Calculated properties

Within HSE06, a random solid solution of (VxCr1−x)2O3 (x = 0.75) (#15) is found to have a calculated band gap E_g of 2.36 eV.
Within HSE06, a random solid solution of Mo(Se1−xTex)2 (x = 0.0605) (#160) is found to have a calculated band gap E_g of 1.41 eV.